DFT results

Crystal, Symmetry, Functional, Remark, Excess enthalpy over a mechanical mixture of P4/mmm AlCo₂Ni and P4/mmm AlRh₂Ni [meV atom⁻¹]
NiRhCoAl, Pmmm, AM05+SOC, doubtful: it includes the strain energy of another functional's geometry, 43.60